Computed values

formula & symmetry & system & method & remark & frequency of the softest non-translational phonon mode in a small supercell under 22.5% tensile strain (negative values denote imaginary modes) [THz] & frequency of the softest non-translational phonon mode in a small supercell under 25% tensile strain (negative values denote imaginary modes) [THz] \\
\hline
cubic ZrN & Fm-3m & [110] tensile deformation with full transverse and shear relaxation & DFT (r2SCAN) & past the first instability in r2SCAN & -1.50 & -2.54 \\